Calculated properties

hydroxylated (-111) surface of monoclinic HfO2 with 2.3 terminal and 2.3 bridging OH groups per nm², surface Hf atom (bonded to 6 O, and to N of the adsorbate; 1.5 Å below the adsorbate-free surface's top heavy atom) beside the adsorbed product of the step O-H* + O-Hf(NEt2)3* → (O)2Hf(NEt2)2* + HNEt2 (earlier: Hf(NEt2)4 binds at O-H and loses NEt2 as HNEt2), surface coverage 0.76 nm⁻² / r2SCAN ΔSCF on r2SCAN+rVV10 geometries (remark: its lab check passed, but had no case like this; its calibration, in a metal, may not carry over; the product may have lower forms; less sure for a transition metal in a compound) / Hf 4f7/2 BE (vs. E_vac of the adsorbate-free surface, one-point calibration to experiment): 21.16 eV